{"compound": "Cr2CoIr", "space_group": "I4/mmm", "method": "r2SCAN meta-GGA", "EFG Vzz (Cr) [×10²¹ V/m²]": -1.69, "η of the EFG at Cr": 0.26, "abs(CQ) for Cr [MHz]": 6.12, "highest nuclear quadrupole resonance frequency of chromium [MHz]": 3.09, "EFG Vzz (Co) [×10²¹ V/m²]": -4.22, "η of the EFG at Co": 0.63}
{"compound": "Na2CoCuH6", "space_group": "P-3m1", "method": "r2SCAN meta-GGA", "EFG Vzz (H) [×10²¹ V/m²]": 0.85, "η of the EFG at H": 0.30, "abs(CQ) for H [MHz]": 0.059, "highest nuclear quadrupole resonance frequency of hydrogen [MHz]": 0.048}
{"compound": "Ag8Zn3Al2", "space_group": "C2/m", "method": "r2SCAN meta-GGA", "EFG Vzz (Al) [×10²¹ V/m²]": 1.37, "η of the EFG at Al": 0.74, "abs(CQ) for Al [MHz]": 4.85, "highest nuclear quadrupole resonance frequency of aluminum [MHz]": 1.34}
{"compound": "BaNd2Mo4O16", "space_group": "C2/c", "method": "r2SCAN meta-GGA", "EFG Vzz (Ba) [×10²¹ V/m²]": -14.6, "η of the EFG at Ba": 0.45, "abs(CQ) for Ba [MHz]": 83.3, "highest nuclear quadrupole resonance frequency of barium [MHz]": 43.0}
{"compound": "Ti2MoC2", "space_group": "C2/m", "method": "r2SCAN meta-GGA", "EFG Vzz (Mo) [×10²¹ V/m²]": -15.8, "η of the EFG at Mo": 0.93, "abs(CQ) for Mo [MHz]": 8.42, "highest nuclear quadrupole resonance frequency of molybdenum [MHz]": 2.25}
{"compound": "CsFeO4", "space_group": "Pnma", "method": "r²SCAN+U", "EFG Vzz (Cs) [×10²¹ V/m²]": -3.85, "η of the EFG at Cs": 0.94, "abs(CQ) for Cs [MHz]": 0.319, "highest nuclear quadrupole resonance frequency of cesium [MHz]": 0.062, "EFG Vzz (Fe) [×10²¹ V/m²]": 8.53, "η of the EFG at Fe": 0.14}
{"compound": "Ba2MnI6", "space_group": "P21/c", "method": "r²SCAN+U+rVV10", "EFG Vzz (Ba) [×10²¹ V/m²]": -3.54, "η of the EFG at Ba": 0.67, "abs(CQ) for Ba [MHz]": 20.2, "highest nuclear quadrupole resonance frequency of barium [MHz]": 10.8, "EFG Vzz (Mn) [×10²¹ V/m²]": -2.12, "η of the EFG at Mn": 0.95}
{"compound": "HfH2S", "space_group": "R3m", "method": "r2SCAN meta-GGA", "EFG Vzz (Hf) [×10²¹ V/m²]": 1.52, "η of the EFG at Hf": 0.00, "abs(CQ) for Hf [MHz]": 124, "highest nuclear quadrupole resonance frequency of hafnium [MHz]": 26.5, "EFG Vzz (S) [×10²¹ V/m²]": 3.02, "η of the EFG at S": 0.00}